First-principles data

[r²SCAN] AlRuTi₂ in P4/mmm: Ti 3d PDOS at E_F (states/eV/Ti atom) = 1.03, Ru 4d PDOS at E_F (states/eV/Ru atom) = 0.42, Al 3p PDOS at E_F (states/eV/Al atom) = 0.055